monoclinic MnAlB (C2/m, No. 12) was studied in GGA-PBEsol, where its N(E) within ~0.2 eV of E<sub>F</sub> equals 0.228 states/eV per atom, its shear modulus (VRH average) equals 134.2 GPa, its VRH-averaged elastic modulus E equals 328.0 GPa, its Hill-averaged Poisson ratio equals 0.222, its polycrystalline longitudinal elastic wave velocity v<sub>l</sub> equals 8.648 km s⁻¹ and its polycrystalline shear wave velocity equals 5.170 km s⁻¹. A film with its surfaces parallel to the (100) planes of Ta<sub>6</sub>Nb (thickness ≈ 10 Å, indexed as {210} in the underlying cubic cell, Hf substituted for the outermost Ta) was studied in r²SCAN+D3(BJ)-ATM, where its N(E) within ~0.2 eV of E<sub>F</sub> equals 1.383 states/eV per atom. The (10-10) surface of Hf6Sn2Ge (P-62m) (19.6 Å film) was studied in SG4, where its N(E) within ~0.2 eV of E<sub>F</sub> equals 0.693 states/eV per atom. The (0 1 0) facet of orthorhombic Ca<sub>3</sub>Zn (Pnma, No. 62) (film 9.9 angstroms in thickness) was studied in r²SCAN, where its N(E) within ~0.2 eV of E<sub>F</sub> equals 1.024 states/eV per atom.